- Li4NI [R-3m], neutral H interstitial, 24-atom cell: HSE03 calculated HOMO-LUMO gap 0.000 eV
- MoSi6W2 [C222, No. 21], Nb atom occupying a W lattice site (NbW), with 25% niobium: MS2 calculated HOMO-LUMO gap 0.000 eV
- AsAuSr [Cmcm, No. 63], +3% biaxial strain in the (10-10) plane, indexed on the ordered cell: PBEsol+D3(BJ) calculated HOMO-LUMO gap 0.000 eV
- TiSSe, P substituting for Se in a sheet, 1 in 12: PBE calculated HOMO-LUMO gap 0.000 eV
- InGaO3 [P63/mmc], Ge substituting for Ga, 25% Ge: PBEsol calculated HOMO-LUMO gap 0.000 eV
- ordered In0.75Ga0.25P0.25Sb0.75 [Pmm2, No. 25], Sn atom occupying a Ga lattice site (SnGa), 1 out of 4: PBEsol calculated HOMO-LUMO gap 0.000 eV
- Ge6Si [C2/m, No. 12], neutral missing Ge atom (VGe) (site 6 of 6), periodic cell with 56 atoms: PW91 calculated HOMO-LUMO gap 0.000 eV
- beta-indium monoselenide, ε_biaxial = +1.5%, strain plane (0001): LDA calculated HOMO-LUMO gap 0.092 eV